DFT results

hydroxylated (-111) face of monoclinic-phase HfO2 bearing 2.3 terminal and 2.3 bridging OH groups per square nanometer, Hf atom (in C6H18HfN3; bonded to 3 N, and to 2 O of the surface) of reacted Hf(NMe2)4 (split into C6H18HfN3 (on Hf and O) and C2H7N (with H from the slab, with no bond to the surface)), adsorbed at a surface density of 0.76 × 10¹⁴ per cm²
functional: HSE06 ΔSCF on r2SCAN+rVV10 geometries
remark: its lab check passed, but had no case like this; other products may be lower; less sure for a transition metal in a compound
core-level Hf 4f7/2 binding-energy shift (relative to the substrate's own line): -0.74 eV

Co in P63/mmc, (0001) cleavage through a layer of substitutional Sn on Co sites, Sn areal density 4.78 nm⁻², i.e. 1 per 4 in-plane primitive cells, uncharged cell, interlayer spacing 1.98 Å at the cut
functional: DFT-PBEsol
traction (at a rigid opening of 2.2 Å): 4.40 GPa

amorphous In-Ga-Zn oxide (In:Ga:Zn = 2:1:1), O atom (bonded to 2 In, 1 Ga and 1 Zn at 1.85 to 2.31 Å), defect-free, quenched sample 4
functional: LAK on r2SCAN geometries
remark: such values missed their lab check; a learned potential made the glass; the sign means little, as η is near 1
quadrupole coupling C_Q of ¹⁷O: -2.03 MHz

gas-phase reaction SnH2Cl2 → SnHCl2 + H
functional: a collision-limit estimate on ωB97M(2)//PBE0-D3(BJ)
remark: not checked against measurements
log10 of an upper bound on the high-pressure rate constant in s⁻¹ (200 °C): -16.5
log10 of an upper bound on the high-pressure rate constant in s⁻¹ (300 °C): -10.7
log10 of an upper bound on the high-pressure rate constant in s⁻¹ (400 °C): -6.5